DFT results

When monoclinic La2SbScTe6 (space group Cm) is calculated with optB86b-vdW (remark: doubtful: it includes the strain energy of another functional's geometry), the E_form is -1.0 eV per atom. When tetragonal Ca-Hf-Pt compound CaHfPt2 (space group P4/mmm) (constrained to the CaHfNi2 lattice) is calculated with r2SCAN, the average nearest-neighbor distance is 2.797 Å and the ⟨dNN⟩ (Pt site, 5-fold coordination) is 2.784 Å. We ran HSE06 on Ca2HfZrAs4 (space group P2/m) and found that its computed band gap Eg is 0.0 eV. We ran PBEsol on orthorhombic indium tin fluoride (InSnF5) (space group Immm) ((001)-plane biaxial strain: -0.75%) and found that its energy relative to the unstrained structure is 0.735 meV atom⁻¹ and its direction-averaged in-plane stress σip (positive for tension) is -0.791 GPa.